Simulation summary

With r²SCAN, we obtain for Al3InN2As2 (space group P3m1, #156) (at 10 GPa) a volume of 16 Å³ per atom.
Calculations on ZnCu2SiS2Se2 (space group Fmm2, #42) (-3% biaxial strain in the (001) plane, other dimensions held) with BLYP yield an energy relative to the unstrained cell of 17.35 meV/atom and a mean in-plane stress, positive in tension of -4.512 GPa.
Calculations on hcp scandium (space group P63/mmc, #194) with PET-OMAD-S (machine-learned potential) yield a bulk modulus of 48 GPa. Measurements on Sc (P63/mmc) find a bulk modulus of 56.6 GPa (α, close-packed hexagonal, 300 K).
Calculations on ScMgNO (space group P4/mmm, #123) (-2.4% uniaxial strain along [001]) with r²SCAN yield a mean transverse strain of 0.588 %.
Calculations on Cu2AgPd3 (space group P-3m1, #164) (+2.4% shear strain between [11-20] and [0001]) with PBEsol (remark: without LO-TO splitting) yield a highest zone-center phonon frequency of 254 cm⁻¹.
With PET-MAD-S 1.6 (machine-learned potential), we obtain for AlZnCuBa (space group R3m, #160) a bulk modulus of 48 GPa.
With LDA, we obtain for HfSi3C4 (space group R3m, #160) a calculated band gap of 1.2 eV.
Calculations on chalcopyrite ZnSnAs2 (space group I-42d) (-0.8% uniaxial strain along [001]) with PET-OMat-S+D3(BJ) (machine-learned potential) yield an energy relative to the unstrained cell of 0.232 meV/atom and a uniaxial stress, positive in tension of -0.378 GPa.
With PBEsol, we obtain for LiNbO3-type ZnTiO3 (space group R3c) (-4.5% uniaxial strain along [0001]) a lowest optical phonon at the zone centre (negative if imaginary) of 122.3 cm⁻¹, a mean electronic relative permittivity of 6.360, a long-wavelength refractive index (mean over directions) of 2.522 and a birefringence (extraordinary less ordinary index) of -0.189.
With PBEsol, we obtain for Ag2Rh3Sb (space group P-3m1, #164) (+2.4% biaxial strain in the (0001) plane) a volume of 16 Å³ per atom.
Calculations on BiSbOS2 (space group P4/nmm, #129) (-3% biaxial strain in the (001) plane) with SevenNet-l3i5+D3(BJ) (machine-learned potential) yield an energy relative to the unstrained cell of 21.46 meV/atom and a mean in-plane stress, positive in tension of -5.826 GPa.
Calculations on YAgZrS4 (space group Imma) with HSE06 yield a calculated band gap of 1.5 eV.